First-principles data

ordered ZrZnAl1.5In0.5 in Fmmm | PET-OMat-S (machine-learned potential) | bulk modulus B_0: 94 GPa
Ta3Mn2Fe in P4/mmm | PBEsol | bulk modulus B_0: 254 GPa
Mg2AgAu4 in I4/mmm | PBEsol | bulk modulus B_0: 109 GPa
TaW2Mo2C5 in P3m1 | MACE-MPA-0 (machine-learned potential) | bulk modulus B_0: 405 GPa